DFT results

Q: What does PET-OMat-S (machine-learned potential) give for Cs2PbGeI4Br2 (I4/mmm) (remark: doubtful: the cell and its end members may not have kept one structure)?
A: The Cs2PbGeI6–Cs2PbGeBr6 mixing energy (Fm-3m endmembers as reference) is 3.832 meV atom⁻¹.